Simulation summary

Task: estimate the r²SCAN result for Si3Ge (P-4m2) at a substitutional Tl doping level of 1.5×10²¹/cm³ (4.17% of Si positions) (ordered alloy, charge-neutral dopants repeated periodically, Si_2Ge_2-coordinated site, cell at the pristine-host r2SCAN lattice, site symmetry mm2 (C2v), spin-orbit omitted) (remark: not checked against measurements; another form is close in energy, and other methods may prefer it).
Answer: shift on doping of the fourth-lowest level into which the valence band edge splits 0.372 eV and spectral weight of the fourth-lowest level into which the valence band edge splits 38 %